Simulation summary

| Formula | Case | Theory | Remark | Result |
|---|---|---|---|---|
| bare CoSi2(111), ending in a Si-Co-Si trilayer | C atom (bonded to 2 H and 2 C; one of 2 alike) of intact adsorbed BuSH, coverage 0.91 per nm² | r²SCAN ΔSCF on r²SCAN+rVV10 geometries | not checked against measurements | initial-state part of the C 1s shift (relative to C bonded to 2 H and 2 C in gaseous BuSH, 1.52 and 1.53 Å from its heavy neighbours, after adding the adsorbate-free surface's work function) 0.87 eV |
| amorphous SiO2 with 4.1 OH per nm² | C atom (in a molecule with no bond to the surface; bonded to H, O and C) of intact adsorbed butanal, coverage 0.69 per nm² | r²SCAN ΔSCF on r²SCAN+rVV10 geometries | not checked against measurements; one small patch, and a learned potential made the glass; the surface is metastable, as it has a lower form; at best metastable, as a reacted form is lower | initial-state part of the C 1s shift (relative to C bonded to H, O and C in gaseous butanal) 1.23 eV |
| Ir(111), with a quarter layer of O in fcc hollows (2×2) | C atom (bonded to 3 H and N; C-N 1.45 Å; one of 4 alike) of intact adsorbed ZrCp(NMe2)3, coverage 0.98 per nm² | r²SCAN ΔSCF on r²SCAN+rVV10 geometries | not checked against measurements | initial-state part of the C 1s shift (relative to C bonded to 3 H and N in gaseous ZrCp(NMe2)3, after adding the adsorbate-free surface's work function) 1.61 eV |
| alpha-Al₂O₃ | carbon substitutional on aluminum complexed with a carbon substitutional on oxygen (C_Al–C_O), charge -1, atom: C with 1 C at 1.32 Å and 3 Al at 1.94 to 2.08 Å, part of the defect | r²SCAN ΔSCF | such values missed their lab check | initial-state part of the C 1s shift (relative to C on Al's site at charge +1) -10.19 eV |
| bare Ge(100), with buckled dimers (p(2×2)) | C atom (bonded to 2 C and N) of intact adsorbed aniline, coverage 0.78 per nm² | r²SCAN ΔSCF on r²SCAN+rVV10 geometries | not checked against measurements | initial-state part of the C 1s shift (relative to C bonded to N and 2 C in gaseous aniline) 1.73 eV |
| bare, unpassivated (110) NiAl | C atom (bonded to 3 H and O) of intact adsorbed SiMe3(OMe), coverage 1.08 per nm² | r²SCAN ΔSCF on r²SCAN+rVV10 geometries | not checked against measurements | initial-state part of the C 1s shift (relative to C bonded to 3 H and O in gaseous SiMe3(OMe), after adding the adsorbate-free surface's work function) 1.56 eV |
| clean, distorted cubic TaN(100) surface | C atom (bonded to 2 H, O and C) of intact adsorbed EtOH, coverage 0.65 per nm² | r²SCAN ΔSCF on r²SCAN+rVV10 geometries | not checked against measurements; the thin slab distorts; the surface is metastable, as it has a lower form; the slab is probably too thin, so it may be 0.4 eV off | initial-state part of the C 1s shift (relative to C bonded to 2 H, O and C in gaseous EtOH, after adding the adsorbate-free surface's work function) 1.21 eV |
| bare Rh(111) | C atom (in C8H10O2Ru; bonded to 2 H, C and Ru; one of 2 alike) of the adsorbed product of the step Ru(dmbd)(CO)3 → Ru(dmbd)(CO)2* + CO* (dmbd = 2,3-dimethylbutadiene), coverage 1.01 per nm² | r²SCAN ΔSCF on r²SCAN+rVV10 geometries | not checked against measurements; the product may have lower forms | initial-state part of the C 1s shift (relative to C bonded to 2 H, C and Ru in gaseous Ru(dmbd)(CO)3, after adding the adsorbate-free surface's work function) 0.69 eV |
| adsorbate-free Co (0001) facet | C atom (in C6H18N3Si; bonded to 3 H and N; one of 6 alike) of reacted SiH(NMe2)3 (split into C6H18N3Si (on Co) and H (on Co)), coverage 1.19 per nm² | r²SCAN ΔSCF on r²SCAN+rVV10 geometries | not checked against measurements; other products may be lower | initial-state part of the C 1s shift (relative to C bonded to 3 H and N in gaseous SiH(NMe2)3, after adding the adsorbate-free surface's work function) 1.70 eV |
| Ru(0001), with a full layer of H in fcc hollows | C atom (in C7H20NSi, which has no bond to the surface; bonded to 3 H and Si; C-Si 1.87 Å) of reacted SiMe3(NEt2) (turned into C7H20NSi (with H from the slab, with no bond to the surface)), coverage 0.99 per nm² | r²SCAN ΔSCF on r²SCAN+rVV10 geometries | not checked against measurements; other products may be lower | initial-state part of the C 1s shift (relative to C bonded to 3 H and Si in gaseous SiMe3(NEt2), after adding the adsorbate-free surface's work function) 3.03 eV |
| adsorbate-free Al (111) facet | C atom (bonded to 3 H and C) of intact adsorbed EtOH, coverage 0.91 per nm² | r²SCAN ΔSCF on r²SCAN+rVV10 geometries | not checked against measurements | initial-state part of the C 1s shift (relative to C bonded to 3 H and C in gaseous EtOH, after adding the adsorbate-free surface's work function) 1.39 eV |
| a-HfO₂ functionalized with OH at 6.7 groups/nm² | C atom (in C5H9O2; bonded to 2 O and C) of reacted tBuCOOH (split into C5H9O2 (on Hf) and H (on O)), coverage 0.84 per nm² | r²SCAN ΔSCF on r²SCAN+rVV10 geometries | not checked against measurements; one small patch, and a learned potential made the glass; other products may be lower | initial-state part of the C 1s shift (relative to C bonded to 2 O and C in gaseous tBuCOOH) -0.16 eV |